First-principles data

Compound; Space group; System; Method; Remark; E(+/0) - E_VBM [eV]
wurtzite gallium nitride; P6₃mc; substitutional rhenium impurity at the gallium site; G₀W₀@r2SCAN + r2SCAN relaxation energies; "spin-orbit coupling matters here, and is left out; less sure for a partly filled d or f shell; the host's gap may be too narrow; a doubtful quasiparticle; not converged with the cell's size; not checked against measurements"; 3.13